α-Al2O3 (space group R-3c), Ga on Al's site next to Mg on Al's site, charge 0, spin 1/2, about C1 symmetry, nucleus: O with 3 Al at 1.87 to 2.01 Å and 1 Ga at 1.89 Å, 2.85 Å from the atom with the most spin by DD-PBE0 on HSE06 geometries → isotropic ¹⁷O hyperfine coupling a -0.75 MHz, axial ¹⁷O hyperfine coupling b (A∥ = a + 2b) -4.26 MHz, quadrupole coupling eQVzz/h of ¹⁷O -3.02 MHz, net spin on the atom (in its Voronoi cell) 0.021 electrons
monoclinic HfO2 (space group P21/c), Ti on Hf's site next to Zr on Hf's site, charge -1, spin 1/2, about C1 symmetry, nucleus: O with 2 Hf at 2.00 to 2.09 Å and 1 Ti at 2.05 Å, 2.05 Å from the atom with the most spin by PBEsol on HSE06 geometries → isotropic ¹⁷O hyperfine coupling a 5.48 MHz, axial ¹⁷O hyperfine coupling b (A∥ = a + 2b) -1.87 MHz, quadrupole coupling eQVzz/h of ¹⁷O 0.79 MHz, net spin on the atom (in its Voronoi cell) 0.019 electrons
monoclinic zirconium dioxide, Zr-site Tc (Tc_Zr), charge -3, spin 1, about C1 symmetry, nucleus: O with 3 Zr at 2.06 to 2.14 Å, 3.06 Å from the atom with the most spin by PBEsol on HSE06 geometries (remark: this charge is never the stable one; the ground state is unsure) → isotropic ¹⁷O hyperfine coupling a -2.28 MHz, axial ¹⁷O hyperfine coupling b (A∥ = a + 2b) -0.62 MHz, quadrupole coupling eQVzz/h of ¹⁷O 0.95 MHz, net spin on the atom (in its Voronoi cell) 0.012 electrons
HfZrO4 (HZO) (space group #7), La-Al pair (La_Zr–Al_Hf), polar orthorhombic phase, Hf and Zr in alternate (001) planes, charge -1, spin 1/2, about C1 symmetry, nucleus: O with 2 Zr at 2.05 to 2.16 Å and 1 Hf at 2.12 Å, 4.57 Å from the atom with the most spin by r2SCAN on HSE06 geometries (remark: this charge is never the stable one; in a test radical the isotropic part was over 25% off the all-electron value) → isotropic ¹⁷O hyperfine coupling a -3.21 MHz, axial ¹⁷O hyperfine coupling b (A∥ = a + 2b) -3.48 MHz
MgO (magnesia), B-B pair (B_Mg–B_Mg), charge +1, spin 1/2, about C2 symmetry, nucleus: O with 6 Mg at 2.08 to 2.20 Å, 2.79 Å from the atom with the most spin, mean of 2 alike by r2SCAN on HSE06 geometries (remark: this charge is never the stable one; in a test radical the isotropic part was over 25% off the all-electron value) → isotropic ¹⁷O hyperfine coupling a -2.18 MHz, axial ¹⁷O hyperfine coupling b (A∥ = a + 2b) -0.35 MHz